Formula & Space group & System & experiment & Theory & Remark & Result \\
\hline
monoclinic Th3Pd2Si4 & C2/m & - & - & DFT (r2SCAN) & - & crystallographic density Dx 8.95 g/cm³; decomposition energy (negative if stable) -22 meV per atom; cohesive energy per atom 5.93 eV per atom; DOS(EF) 0.40 per eV per atom \\
orthorhombic ordered CuTe0.25S0.75 & Pmn2_1 & neutral missing S atom & - & DFT (r2SCAN) & - & vacancy-induced change in total magnetic moment 0.00 μB \\
tetragonal Fe3Ni4Ga & I4/mmm & - & - & DFT (r2SCAN) & - & rms group velocity of electrons at the Fermi energy 5.58 10⁵ m/s; plasma frequency for light polarized along a 5.94 eV; b-axis plasma frequency 5.94 eV; plasma energy along the c direction 6.08 eV \\
tetragonal Sr3MnRuO7 & I4mm & - & - & DFT (r2SCAN) & - & theoretical VBM–CBM gap 0.00 eV \\
trigonal Na2SO3 & P-3 & (0001) surface plane & - & DFT (r2SCAN) & - & H2 adsorption energy ΔE_ads in the molecular state from r2SCAN -0.07 eV \\
orthorhombic Li8BiSb2 & Immm & - & - & r2SCAN+rVV10 & - & bulk modulus B0 31 GPa \\
monoclinic K2SnSe2 & P2_1/c & - & - & r2SCAN+rVV10 & - & theoretical VBM–CBM gap 1.38 eV \\
AlSb & F-43m & - & band gap = 1.6 eV (300 K), smallest direct gap = 2.22 eV (300 K) & QSGW with the vertex & - & QP energy gap at the vertex-corrected QSGW level 2.03 eV; smallest direct gap in vertex-corrected quasiparticle self-consistent GW 2.53 eV \\
La8Cu7CrO24 & Pm-3m & - & - & r2SCAN+U & the magnetic order is undecided & largest local moment 1.63 μB; spontaneous magnetization 0.08 T; abs(P(EF)) 53 % \\
monoclinic AgZnGaTe3 & Cm & - & - & G0W0 from r2SCAN (with r2SCAN's spin-orbit coupling added) & - & theoretical Eg^dir (G0W0+SOC) 1.00 eV; lowest direct bandgap relative to the fundamental bandgap (one-shot GW with spin-orbit interaction) 0.00 eV \\
cubic Li2AuGe & F-43m & - & - & r2SCAN+rVV10 & - & shear modulus G 38 GPa; modulus of elasticity in tension 97 GPa \\
orthorhombic Nd5AgTe4 & Immm & - & - & DFT (r2SCAN) & - & enthalpy of formation -1.39 eV per atom \\